First-principles data

Compound	System	Functional	Remark	Result
a-HfO2/ML-WS2	Hf atom (bonded to 5 O at 1.99 to 2.13 Å; 2.1 Å into the amorphous HfO2 from the interface) in a stack	r2SCAN ΔSCF on HSE06+D3(BJ) geometries	atoms' shifts narrowly missed their lab check; one small model of the interface; the frozen core made Hf's shifts 21% too large in test molecules	core-level Hf 4f binding-energy shift (relative to the mean line inside the amorphous HfO2) -0.38 eV
baddeleyite-type HfO2	Sn_Hf-V_O, charge +2, on the O site with 3 Hf at 2.04 to 2.14 Å, atom: Hf with 6 O at 2.03 to 2.19 Å, 2.3 Å from the defect	PBEsol ΔSCF on r2SCAN geometries	such values missed their lab check, which had only other elements; the frozen core may make Hf's shifts 10 to 20% too large	core-level Hf 4f binding-energy shift (relative to the perfect crystal) 0.60 eV
amorphous HfO2 film on amorphous Al2O3	Hf atom (bonded to 5 O at 1.98 to 2.25 Å; 2.3 Å from the defect's centre; 2.0 Å into the amorphous HfO2 from the interface) at an O vacancy (charge +2; 3.1 Å into the amorphous HfO2 from the interface) in a stack	HSE06 ΔSCF	atoms' shifts narrowly missed their lab check; one small model of the interface; the frozen core made Hf's shifts 21% too large in test molecules	core-level Hf 4f binding-energy shift (relative to the same atom without the defect) 1.29 eV
metal-insulator-metal stack of monoclinic (010) HfO2 with (001) TiN electrodes	Hf atom (bonded to 5 O at 2.00 to 2.13 Å and 2 N at 2.19 to 2.62 Å; bonded to the added N; 2.7 Å into the monoclinic HfO2(010) from the electrode's outer plane) at interstitial N (2.1 Å into the monoclinic HfO2(010) from the electrode's outer plane) in a stack	PBEsol ΔSCF on r2SCAN geometries	atoms' shifts narrowly missed their lab check; one small model of the interface; the stack has a lower, rebuilt form; includes a wider rearrangement of the stack; atoms move off their sites; without the defect, a final state screened by an electron from the metal, up to 1 eV under the poorly screened one; a final state screened by an electron from the metal, up to 1 eV under the poorly screened one; the frozen core made Hf's shifts 21% too large in test molecules	core-level Hf 4f binding-energy shift (relative to the same atom without the defect) 0.08 eV; initial-state part of the Hf 4f shift (relative to the same atom without the defect) -0.34 eV; final-state (screening) part of the Hf 4f shift (relative to the same atom without the defect) 0.42 eV
m-HfO2(001)/a-SiO2 heterostructure	Hf atom (bonded to 5 O at 1.89 to 2.20 Å; 1.3 Å into the monoclinic HfO2 from the interface) in a stack	PBEsol ΔSCF on HSE06 geometries	atoms' shifts narrowly missed their lab check; one small model of the interface; the frozen core made Hf's shifts 21% too large in test molecules	core-level Hf 4f binding-energy shift (relative to the mean line inside the monoclinic HfO2) 0.03 eV; initial-state part of the Hf 4f shift (relative to the mean line inside the monoclinic HfO2) -0.17 eV; final-state (screening) part of the Hf 4f shift (relative to the mean line inside the monoclinic HfO2) 0.20 eV
Pt(111)/a-HfO2/Pt(111)	Hf atom (bonded to 6 O at 2.05 to 2.44 Å and 2 Pt at 2.99 to 3.43 Å; 3.0 Å into the amorphous HfO2 from the electrode's outer plane) in a stack	LAK ΔSCF on r2SCAN geometries	atoms' shifts narrowly missed their lab check; one small model of the interface; the stack has a lower, rebuilt form; the shift's zero is unsure by a few tenths of an eV; the frozen core made Hf's shifts 21% too large in test molecules	core-level Hf 4f binding-energy shift (relative to the mean line 3 to 5.5 Å from the metal in the amorphous HfO2) -0.05 eV
HfO2 film on the Ge(001) substrate	Hf atom (bonded to 7 O at 2.05 to 2.44 Å; 2.5 Å into the amorphous HfO2 from the interface) in a stack	r2SCAN ΔSCF on HSE06 geometries	atoms' shifts narrowly missed their lab check; one small model of the interface; the frozen core made Hf's shifts 21% too large in test molecules	core-level Hf 4f binding-energy shift (relative to the mean line inside the amorphous HfO2) 0.36 eV
amorphous La2O3 film on amorphous HfO2	Hf atom (bonded to 6 O at 1.96 to 2.42 Å; 0.4 Å into the amorphous La2O3 from the interface) in a stack	r2SCAN ΔSCF on HSE06 geometries	atoms' shifts narrowly missed their lab check; one small model of the interface; the frozen core made Hf's shifts 21% too large in test molecules; includes this model's interface dipole	core-level Hf 4f binding-energy shift (relative to the mean line inside the amorphous HfO2) -0.81 eV